[r2SCAN on HSE06 geometries] diamond cubic Si in Fd-3m, Zn on Si's site, charge -1, spin 1/2, about Cs symmetry, nucleus: Si with 3 Si at 2.33 to 2.36 Å and 1 Zn at 2.36 Å, 3.87 Å from the atom with the most spin, mean of 2 alike: net spin on the atom (in its Voronoi cell) = 0.037 electrons